Zr2TiSSe5 (#8), at 1 GPa | r2SCAN+D3(BJ) | computed E_g: 0.23 eV
LaIn3 (#221) | DFT-PBE | bulk elastic modulus: 50 GPa